Calculated properties

When C substituting for N (C<sub>N</sub>) in Zn<sub>2</sub>GaO<sub>2</sub>N in Cmc2<sub>1</sub> is calculated with r2SCAN with HSE06 band edges, the ZPL position for hole capture by a center of charge -1 is 1.84 eV, the lattice reorganization energy λ (h⁺ capture, initial q = -1) is 0.57 eV, the average phonon energy for hole capture in charge state -1 is 52 meV, the lower-bound estimate of the Huang–Rhys parameter S for hole trapping in charge state -1 is 10.8, the classical NMP hole-capture barrier (initial charge state -1) is 0.72 eV and the photoluminescence peak energy for radiative recombination of a valence-band hole with the defect in charge state -1 is 1.28 eV.
When a neutral Cu vacancy (V<sub>Cu</sub>) in CuRh<sub>2</sub>O<sub>4</sub> in I4<sub>1</sub>/amd (under copper-rich conditions) is calculated with r2SCAN, the E<sub>f</sub> (unrelaxed) is 1.94 eV and the variation of the total magnetic moment is 1 Bohr magnetons.
We ran r2SCAN+rVV10 with HSE06 band edges on a N vacancy (V<sub>N</sub>) in C<sub>10</sub>H<sub>6</sub>N<sub>2</sub>O<sub>4</sub> in P-1 (Wyck. 2i, x/a = 0.42, y/b = 0.03, z/c = 0.19) and found that its transition level ε(+/0) measured from the VBM is 0.11 eV, its transition level ε(+/0) measured down from the CBM is 2.73 eV, its transition level ε(0/−) measured from the VBM is 2.35 eV and its transition level ε(0/−) measured down from the CBM is 0.48 eV.
We ran r2SCAN+rVV10 with HSE06 band edges on I substituting for Te (I<sub>Te</sub>) in BiSiTe<sub>3</sub> in R-3 and found that its number of unpaired electrons in the +1 charge state is 0.00, its number of unpaired electrons in the 0 charge state is 1 and its number of unpaired electrons in the -1 charge state is 0.00.